DFT results

Ag3 Cs1 Se2 (#164) / r²SCAN+rVV10 / computed least direct gap: 2.43 eV
CdC₁₂N₂H₁₀Br₂ (#2) / r²SCAN+rVV10 / elastic constant (C11): 25.5 GPa / elastic constant (C12): 11.3 GPa / elastic constant (C13): 10.3 GPa / elastic constant (C22): 54.8 GPa / elastic constant (C23): 37.8 GPa / elastic constant (C33): 45.9 GPa
Cs2 Pb1 Se1 Te1 (#11) / r²SCAN+rVV10 / band centre from the valence band top (filled shells, Te 5s): -9.89 eV / electrons per atom (filled shells, Te 5p): 4.8 / band centre from the valence band top (filled shells, Te 5p): -1.16 eV / electrons per atom (filled shells, Se 4p): 5.0 / band centre from the valence band top (filled shells, Se 4p): -1.12 eV
C4 Ca1 Co3 O12 (#1) / r²SCAN+U / hole mass (at 21° from [1−11]): 11 m_e / hole mass (at 10° from [10−1]): 14 m_e / hole mass (at 7° from [111]): 34 m_e